Simulation summary

crystal & symmetry & functional & remark & average electron effective mass [m₀] \\
\hline
orthorhombic PbTi$_{2}$SnO$_{6}$ & Amm2, #38 & mBJ & doubtful & 1.56 \\
monoclinic La$_{2}$Si$_{2}$O$_{7}$ & C2/m, #12 & MVS & - & 0.71 \\